Computed values

Within r2SCAN meta-GGA, a luzonite Ga₀.₇₅Al₀.₂₅As(331) slab (remark: may be polar) is found to have a surface energy of 0.96 J/m².
Within r2SCAN meta-GGA, Cu16Zn6Si7 (Fm-3m) is found to have a bulk modulus of 130 GPa.
ZnNa₂GeO₄ (Pc, no. 7) (temperature: 300, mass of: Ge, mass: 28.0) was studied in Boltzmann equation in r2SCAN, with Ge's mass set to 28, where its share of the lattice thermal conductivity that is tunnelling between modes at 300 K by the Boltzmann equation in r2SCAN, with one element's mass changed equals 5.40 %, its share of the heat-carrying phonons' scattering that is by four-phonon collisions at 300 K by the Boltzmann equation in r2SCAN, with one element's mass changed equals 8.9 %, its free path beyond which half of the heat is carried at 300 K by the Boltzmann equation in r2SCAN, with one element's mass changed equals 62.6 nm, its lattice thermal conductivity along a at 300 K by the Boltzmann equation in r2SCAN, with one element's mass changed equals 6.73 W/(m K), its lattice thermal conductivity along b at 300 K by the Boltzmann equation in r2SCAN, with one element's mass changed equals 4.96 W/(m K) and its lattice thermal conductivity along c at 300 K by the Boltzmann equation in r2SCAN, with one element's mass changed equals 7.26 W/(m K).
Within HSEsol, the zinc tantalum oxide ZnTaO₃ (P-1, no. 2) is found to have a theoretical band gap of 2.59 eV.
Within r2SCAN, with HSE06's ε∞, Sr2GdRuO6 (P21/c) is found to have a highest vibration at Γ, with the longitudinal shift of 745 cm⁻¹.
Within r2SCAN+rVV10, BeSO₄·4H₂O (I-4c2, no. 120) is found to have a density of 1.76 g/cm³, an energy above competing phases of -20 meV/atom and a cohesive energy of 4.10 eV/atom. When it is measured, the density is 1.71 g/cm³ (tetragonal, 298 K).
Within HISS, the gallium tin sulfide GaSnS₃ (P-31m, no. 162) is found to have a theoretical band gap by HISS of 0.97 eV and a theoretical excess of the least direct gap over the band gap by HISS of 0.87 eV.
ordered HgSn₀.₅Ge₀.₅As₂ (I-4, no. 82) was studied in r2SCAN, intrinsic part, bands filled at 300 K, where its spin Hall conductivity in r2SCAN with the spin along its own flow equals 31 ħ/e S/cm and its spin Hall conductivity in r2SCAN equals 22 ħ/e S/cm.
Within r2SCAN meta-GGA, the (001) facet of calcium cadmium oxide CaCd₃O₄ (Imm2, no. 44) is found to have a surface energy of 0.84 J/m².
Within r2SCAN meta-GGA, TiGe (Pnma) is found to have a volume of 15.9 Å³ per atom.
Within HSE06 hybrid DFT, TiSe₂O₆ (P2₁/c, no. 14) is found to have a theoretical band gap of 4.30 eV.
The (111) facet of calcium oxide CaO₃ (Aea2, no. 41) was studied in r2SCAN meta-GGA (remark: may be polar), where its surface energy equals 0.97 J/m².
Within OFR2, the Rh-Pd compound Rh₄Pd₅ (I4/mmm, no. 139) is found to have a volume of 14.2 Å³ per atom.
MgCoNi (Amm2) was studied in r2SCAN meta-GGA, where its formation energy equals -0.07 eV per atom.
LiSbO3 (R-3) was studied in full matrix elements in PBEsol, on HSE06's bands, where its hole mobility from full matrix elements equals 1 cm²/(V s).
Within strained cells' stresses (r2SCAN), chalcopyrite GaCuTe₂ is found to have a longitudinal modulus, as AMSET was given it of 92 GPa.
Within HSE06 hybrid DFT, Ga4SnSb2Se (I-42m) is found to have a volume of 28.0 Å³ per atom.
Within HSE06 hybrid DFT, the strontium tantalum oxide Sr₃Ta₂O₈ (C2/c, no. 15) is found to have a theoretical band gap of 5.62 eV.
a β-Mn-type Al₂W₃C(321) slab was studied in r2SCAN meta-GGA, where its surface energy equals 2.39 J/m².
Within r2SCAN meta-GGA, Sr2LuRuO6 (P21/c) is found to have a bulk modulus of 156 GPa.
The (201) facet of barium palladium sulfide BaPd₂S₄ (P2₁/m, no. 11) was studied in r2SCAN+rVV10, where its surface energy equals 0.73 J/m².
the La-Cu-Ga compound LaCu₂Ga₂ (P4/nmm, no. 129) was studied in r2SCAN meta-GGA, where its volume equals 18.3 Å³ per atom.
CaGa2Te4 (Cccm) was studied in r2SCAN+rVV10, where its net magnetic moment equals 0.00 μB per atom.
Within r2SCAN+U, the vanadium oxide V₉O₂₂ (P-1, no. 2) is found to have a density of 3.53 g/cm³.
Bi₆O₈S (R-3, no. 148) was studied in r2SCANh, where its theoretical least direct gap equals 3.28 eV, its theoretical band gap with spin-orbit coupling equals 2.73 eV, its density equals 8.34 g/cm³ and its energy above competing phases equals 29 meV/atom.
the lead titanium oxide PbTi₂O₆ (Pbcn, no. 60) was studied in HSE06 hybrid DFT, where its theoretical least direct gap equals 3.52 eV, its theoretical band gap with spin-orbit coupling equals 3.45 eV, its density equals 6.62 g/cm³ and its energy above competing phases equals 35 meV/atom.
The (041) surface of TiGe2 (Cmcm) was studied in r2SCAN meta-GGA, where its surface energy equals 1.13 J/m².
BaMgTe2O7 (Ama2) was studied in HSE06, with r2SCAN's spin-orbit correction, where its theoretical band gap in the photodiode equals 3.93 eV.
the strontium tin sulfide SrSn₃S₄ (Pm, no. 6) was studied in r2SCAN, harmonic, where its lowest optical phonon at Γ (negative if imaginary) by r2SCAN equals 42 cm⁻¹, its highest phonon at Γ without the LO shift by r2SCAN equals 301 cm⁻¹, its lowest phonon among the waves that double the cell (negative if imaginary) by r2SCAN equals -13 cm⁻¹, its most imaginary phonon (negative, or 0 if there is none) by r2SCAN equals -13 cm⁻¹ and its top of the phonon spectrum by r2SCAN equals 308 cm⁻¹.
Within r2SCAN meta-GGA, the strontium vanadium chloride Sr₂VCl₆ (P2₁/c, no. 14) (remark: the magnetic order is undecided) is found to have a net magnetic moment of 0.33 μB per atom.
Within r2SCAN+U, the silver nickel manganese oxide Ag₂NiMnO₄ (P2/c, no. 13) is found to have a volume of 11.8 Å³ per atom.
Within r2SCAN meta-GGA, the gadolinium vanadium boride GdVB₄ (Pbam, no. 55) is found to have a formation energy of -0.73 eV per atom.